Calculated properties

1. Mo at the Σ9 (114)[1-10] symmetric tilt grain boundary in fcc Ir, substituting for Ir 1.8 Å from the boundary plane, one solute atom per 1.25 nm²: r2SCAN meta-GGA (remark: this method missed its lab check) E_seg relative to a substitutional site in bulk Ir (negative if bound) 0.01 eV